## K2NbO6Ta (Fm-3m)
SCAN+rVV10 results
enthalpy of mixing ΔH_mix from the Pm-3m end members KTaO3 and KNbO3: 0.143 meV per atom